When KRb3Cl4F4 in Amm2, #38 ([001]–[100] shear strain: +3.6%) is calculated with HLE17, the computed smallest direct gap is 3.588 eV.
We ran HSE06 hybrid DFT on CaSn2Te3 in P-3m1 and found that its computed smallest direct gap is 0.960 eV.
We ran r2SCAN+D3(BJ) on Al2B3N5 in R3m (-2.25% biaxial strain in the (0001) plane) and found that its computed smallest direct gap is 4.071 eV.
When BaCa2SeO6 in R-3, #148 is calculated with DFT-LDA, the computed smallest direct gap is 2.853 eV.
We ran HSE06 hybrid DFT on RbK4CuO2Te in P4/mmm, #123 (using the RbK4CuO2Se cell parameters) and found that its computed smallest direct gap is 2.644 eV.
We ran HSE06+D3(BJ) on Y4Sb2S3 in P-3m1 (on the lattice of Bi4Sb2S3) (remark: doubtful: the gap is so narrow that the bands may be crossed or inverted) and found that its computed smallest direct gap is 1.195 eV.
When CdHfN2 in R-3m, #166 (ε_biax = -0.8% in the (0001) plane) is calculated with HSE06 hybrid DFT, the computed smallest direct gap is 3.313 eV, the energy relative to the unstrained cell is 2.542 meV/atom and the mean in-plane stress, positive in tension is -3.917 GPa.
We ran PBE0-1/3 on Ba6Te2S3Se in C2, #5 and found that its computed smallest direct gap is 3.969 eV.
We ran DFT-LDA on ScIn2Ga2N5 in R3m, #160 and found that its computed smallest direct gap is 0.624 eV.
We ran HSE06 hybrid DFT on Cd2SnZn2Te5 in Imm2, #44 and found that its computed smallest direct gap is 1.796 eV.
We ran DD-RSH-CAM on ordered Ga0.5Al0.5N in R3m, #160 and found that its computed smallest direct gap is 4.591 eV.
We ran DSH on Li2TlPO4 in I-42m, #121 (-1% [100] uniaxial strain) and found that its computed smallest direct gap is 5.743 eV.
When Zn2Al2Se3Te2 in P-3m1 is calculated with rVV10, the computed smallest direct gap is 0.592 eV.
We ran HSE06+D3 on phosphorus trichloride (PCl3) in P6_3, #173 (pressure: 0.5 GPa) and found that its computed smallest direct gap is 5.312 eV.
We ran HSE06 hybrid DFT on AlBP2 in R3m, #160 and found that its computed smallest direct gap is 2.384 eV.
We ran r2SCANh on Sr2Ca2AsS2Cl in Imm2, #44 and found that its computed smallest direct gap is 2.002 eV.